{"formula": "Ag2CuTiS4", "sg": "I-42m", "case": "V substituting for Ti, 1 in 4", "xc": "SG4", "density of states N(E) averaged over approximately EF ± 0.4 eV [states/eV per atom]": 0.489}
{"formula": "Sr2Zn3Ga5", "sg": "P-4m2", "case": "neutral Zn vacancy (5-fold site), 30-atom cell", "xc": "LDA", "density of states N(E) averaged over approximately EF ± 0.4 eV [states/eV per atom]": 0.374}
{"formula": "trigonal Ti₆NO", "sg": "P3̄1c", "xc": "MVS", "density of states N(E) averaged over approximately EF ± 0.4 eV [states/eV per atom]": 0.525}
{"formula": "rhombohedral Au₃Zn", "sg": "R3̄m", "case": "Pt_Au (next to 9 Au and 3 Zn), dopant: Pt, 16.7%", "xc": "PBEsol", "density of states N(E) averaged over approximately EF ± 0.4 eV [states/eV per atom]": 0.334}